Computed values

With B3LYP-D4/C-PCM with 12 explicit outer waters, we obtain for TiF2(OH)2(H2O)2⁻ (aq) (octahedral, one unpaired electron) an average first-shell Ti–F distance of 1.929 Å, an average Ti–O distance to the hydroxo ligands of 2.000 Å, a mean Ti–O(H2O) bond length of 2.316 Å, a number of H-bonds donated by the solute to the outer waters of 5 and a number of H-bonds accepted from outer-shell waters of 8.